Computed values

## Ba₃Ni₂O₆ (barium nickel oxide) [I4/mmm], (101) slab, 11.4 Å film
MACE-MPA-0 (machine-learned potential) results
E_surf: 0.6 J/m2

## In₂GaSb₃ (indium gallium antimonide) [C2/m], (001) slab, 16.8 Å film
r²SCAN results
E_surf: 0.2 J/m2

## Sr₂GaSbP (100) surface [P2₁/m], 7.0 Å film
r²SCAN results
E_surf: 0.3 J/m2

## Pd₃Au intermetallic [I4/mmm], (100) slab, 9.8 Å film
GGA-PBEsol results
E_surf: 1.8 J/m2

## NbMoN (niobium molybdenum nitride) [P4/nmm], (110) slab, 8.7 Å film
r²SCAN results
E_surf: 2.4 J/m2

## IrRh₄ intermetallic [I4/m], (110) slab, 4.2 Å film
PET-OMAD-S (machine-learned potential) results
E_surf: 2.8 J/m2

## Ga₃Al₂NP₄ (010) surface [Cm], 7.5 Å film
DFT-LDA results
remark: doubtful: it includes the strain energy of another functional's geometry
E_surf: 1.0 J/m2

## BaLa₂SnO₆ (barium lanthanum tin oxide) [P2₁/c], (001) slab, 13.1 Å film
HSE results
E_surf: 1.2 J/m2

## HfCoGe [Pnma], (100) surface, 16.0 Å film
TM results
remark: doubtful: it includes the strain energy of another functional's geometry
E_surf: 2.7 J/m2

## Ca₂In₃ intermetallic [Fdd2], (100) slab, 5.4 Å film
MS-PBEl results
remark: doubtful: it includes the strain energy of another functional's geometry
E_surf: 0.7 J/m2

## MnGaB (manganese gallium boride) [Cmmm], (110) slab, 5.5 Å film
HSE results
remark: doubtful: it includes the strain energy of another functional's geometry
E_surf: 1.1 J/m2

## EuRh₂Ge₂ (europium rhodium germanide) [I4/mmm], (100) slab, 4.1 Å film
HSEsol results
remark: doubtful: it includes the strain energy of another functional's geometry
E_surf: 1.6 J/m2

## Au₈Al intermetallic [I4/mmm], (101) slab, 3.6 Å film
EAM (force field) results
E_surf: 1.2 J/m2

## CaRhSiN (100) surface [P4/nmm], 3.9 Å film
r²SCAN+D3(BJ) results
E_surf: 1.6 J/m2

## Mg₃Y₃PtPd₂ intermetallic [P6̄2m], (101̄0) slab, 6.3 Å film
WC results
remark: doubtful: it includes the strain energy of another functional's geometry
E_surf: 1.4 J/m2

## BaSrCuGe (barium strontium copper germanide) [R3m], (112̄0) slab, 4.3 Å film
r²SCAN+rVV10 results
E_surf: 0.7 J/m2

## BaPd₂Au intermetallic [R3̄m], (101̄0) slab, 8.0 Å film
r²SCAN results
E_surf: 1.1 J/m2

## TaRu [Cmmm], (110) surface, 9.0 Å film
GGA-PBEsol results
E_surf: 2.4 J/m2

## PtAg [P-3m1], (10-10) surface, 9.6 Å film
GGA-PBEsol results
remark: doubtful: the cells may differ in a second way, such as a distortion that only some of them made, so their differences needn't come from the stated change
E_surf: 1.4 J/m2

## Mg₅Rh₄Pt intermetallic [P4/mmm], (110) slab, 6.6 Å film
r²SCAN results
E_surf: 1.7 J/m2

## WGeAs (110) surface [C2/m], 12.1 Å film
r²SCAN results
E_surf: 1.6 J/m2

## Pd₄Cu₅ intermetallic [I4/mmm], (110) slab, 11.3 Å film
SOGGA results
E_surf: 1.9 J/m2

## Fe5Ni6Cu [Cmmm], (010) surface, 15.8 Å film
SevenNet-l3i5 (machine-learned potential) results
E_surf: 2.1 J/m2

## antifluorite Li₂O (110) surface, 4.9 Å film
MACE-MPA-0 (machine-learned potential) results
E_surf: 0.9 J/m2